Crystal; Space group; Theory; Result
cobalt vanadium oxide CoVO4; C2/m, monoclinic; HSE; "calculated direct gap E_g^dir 3.29 eV; calculated SOC-corrected band gap 3.27 eV"
Fe-Co-Pt compound Fe2Co3Pt; P-1, triclinic; r²SCAN; "⟨V_Bader⟩(Fe) 10.9 Å^3; ⟨V_Bader⟩(Co) 11.1 Å^3; ⟨V_Bader⟩(Pt) 17.6 Å^3"
yttrium chromium oxide Y2CrO6; I-42m, tetragonal; r²SCAN; "average net Bader charge per Y atom 2.27 e; average net Bader charge per Cr atom 2.21 e; average net Bader charge per O atom -1.12 e"
C22H22O4; P-1, triclinic; r2SCAN+rVV10; electron effective mass m* 7.00 m₀
thallium titanium oxide Tl2Ti3O7; P2_1/m, monoclinic; r²SCAN; calculated bandgap 3.05 eV
strontium palladium gallium silicide Sr2Pd4Ga3Si; P-4m2, tetragonal; r²SCAN; "NN Pd–Ga separation 2.52 Å; NN Pd–Si separation 2.52 Å; NN Sr–Pd separation 3.33 Å"
Mn2V3Sb(PO4)6; P1, triclinic; r2SCAN+U; "elastic tensor component C24 1.9 GPa; elastic tensor component C25 8.8 GPa; elastic tensor component C26 -3.1 GPa; elastic tensor component C34 -7.1 GPa; elastic tensor component C35 13.3 GPa; elastic tensor component C36 7.0 GPa"
yttrium copper telluride YCu3Te3; R-3, rhombohedral; r²SCAN; electron effective mass m* 0.72 m₀
strontium tin fluoride SrSn2F11; Cmmm, orthorhombic; r²SCAN; "NN Sn–F separation 1.94 Å; shortest F–F bond length 2.16 Å; NN Sr–F separation 2.53 Å"
zirconium germanide Zr5Ge3; I4/mcm, tetragonal; r²SCAN; "ratio of absorption cross-section to particle volume for a small sphere suspended in water at wavelengths of 400 to 700 nm 14 μm²/μm³; ratio of absorption cross-section to particle volume for a small sphere suspended in water at wavelengths of 700 to 1350 nm 6.5 μm²/μm³"
copper zinc selenide CuZnSe2; R3m, rhombohedral; r²SCAN; "plasma frequency ω_p 3.64 eV; root mean square (RMS) electron velocity on the Fermi surface 4.88 ×10⁵ m/s; ρ_0λ product 18.7 ×10⁻¹⁶ Ω m²; minimum plasma frequency 3.20 eV; largest intraband plasma frequency 3.85 eV; resistivity × MFP along the best axis 16.6 ×10⁻¹⁶ Ω m²"
Ca-La-Al compound Ca2LaAl; P4mm, tetragonal; r²SCAN; "CIE L* 80; CIELAB a* 6; yellowness (b*) -1; C*_ab 6"